Q: What does DD-PBE0 on HSE06 geometries give for the (Ta$_\text{Hf}$–Zr$_\text{Hf}$) defect complex in monoclinic hafnium(IV) oxide (charge -1, spin 1, about C1 symmetry, nucleus: Hf with 7 O at 2.04 to 2.26 Å, 3.4 Å from the atom with the most spin)?
A: The Voronoi spin population of the atom is 0.017 electrons.

Task: estimate the r2SCAN on HSE06 geometries result for the (F$_\text{C}$–Ti$_\text{Si}$) defect complex in 4H-carborundum (4H polytype, charge 0, spin 1/2, on the hexagonal site of Si and the quasi-cubic site of C, about Cs symmetry, nucleus: Si with 4 C at 1.86 to 1.91 Å, 3.09 Å from the atom with the most spin, mean of 2 alike).
Answer: Voronoi spin population of the atom 0.011 electrons

Task: estimate the r2SCAN on HSE06 geometries result for the (C$_\text{O}$–W$_\text{Hf}$) defect complex in HfZrO$_{4}$ (hafnium zirconate) in Pc, No. 7 (polar orthorhombic phase, Hf and Zr in alternate (001) planes, charge -1, spin 1/2, on the O site with 1 Hf and 2 Zr at a mean 2.11 Å, about C1 symmetry, nucleus: Zr with 6 O at 2.05 to 2.25 Å and 1 C at 2.22 Å, 3.17 Å from the atom with the most spin).
Answer: Voronoi spin population of the atom 0.012 electrons

Q: What does PBEsol on HSE06 geometries give for Ge on Zr's site next to Hf on Zr's site in monoclinic ZrO2 in P21/c (charge +1, spin 1/2, about C1 symmetry, nucleus: Hf with 7 O at 2.02 to 2.26 Å, part of the defect, 2.13 Å from the atom with the most spin)?
A: The Voronoi spin population of the atom is -0.010 electrons.

Task: estimate the DD-PBE0 on HSE06 geometries result for the (Te$_\text{Si}$–Zn$_\text{Si}$) defect complex in diamond cubic elemental silicon (charge +1, spin 1/2, about Cs symmetry, nucleus: Si with 1 Zn at 2.32 Å and 3 Si at 2.34 Å, 4.04 Å from the atom with the most spin) (remark: probably depends on the cell's size).
Answer: Voronoi spin population of the atom 0.007 electrons